Computed values

At the SevenNet-l3i5 (machine-learned potential) level, Sn₂Ge₅Se₇ (C2/m) shows a formation energy of -0.27 eV/atom. At the rev-vdW-DF2 level, SnPb₃Br₈ (P6̄m2) shows a density of 5.006 g/cm³, a mean distance to the nearest neighbour of 3.055 Å, a lattice constant a of 4.190 Å, a lattice constant c of 30.11 Å and a mean distance from the Pb site to its 6 nearest neighbours of 3.060 Å. According to DFT (LDA), orthorhombic SiSe2 (Ibam) (+3% biaxial strain in the (100) plane, other dimensions held) (remark: doubtful: it relaxed to a cell whose proportions differ from the given one's by over 8%) has a mean electron effective mass of 0.52 m_e. According to DFT-PBEsol, gadolinium nitride (Fm3̄m) (at 12 gigapascals) has a net magnetic moment of 3.50 μB/atom. Experiment gives GdN (Fm-3m) at ambient pressure a saturation moment per atom of 3.3 μB (0 K).